Task: estimate the r²SCAN+rVV10 with HSE06 band edges result for the hexagonal LiPd(10-11)/rhombohedral LiTaO<sub>3</sub>(11-20) contact (remark: this method failed a lab check: a barrier's change between two metals on one substrate).
Answer: E<sub>c</sub> − E<sub>F</sub> at the interface 1.00 eV and E<sub>F</sub> − E<sub>v</sub> at the interface 4.24 eV

Q: What does DFT (r2SCAN) give for largely disordered W<sub>3</sub>Ba on an amorphous Al<sub>2</sub>O<sub>3</sub> substrate, with 7 interfacial O atoms per nm² (remark: a learned potential made the glass; this method failed its lab check)?
A: The eWF is 2.970 eV.

Task: estimate the HSE06+SOC result for the Al<sub>0.875</sub>Ga<sub>0.125</sub>As<sub>0.625</sub>P<sub>0.375</sub>/AlAs<sub>1−x</sub>P<sub>x</sub> (x = 0.375) heterojunction, strained to GaAs (001).
Answer: ΔE<sub>c</sub> (second layer relative to the first layer) -0.063 eV, ΔE<sub>v</sub> (first layer relative to the second layer) 0.078 eV, theoretical band gap of the first layer 1.920 eV and theoretical band gap of the second layer 1.935 eV

Task: estimate the DFT (r2SCAN) result for substitutional Pt on the Co site at the CoSi<sub>2</sub>(111)/Si(111) interface, type B orientation (1.95×10¹⁴ per cm²) (remark: the contact is strongly strained; an idealized interface; this method failed its lab check).
Answer: energy on the substitutional site in the interior of Si relative to the main interface site 1.24 eV, relative energy E<sub>rel</sub> on a lattice site in the 1st atomic plane of Si (main interface site taken as zero) 0.09 eV, energy for Co-site substitution in the second CoSi<sub>2</sub> atomic layer with respect to the main interfacial site 0.00 eV and energy change on moving the impurity from the main interface site to the Co site in the bulk of CoSi<sub>2</sub> -0.47 eV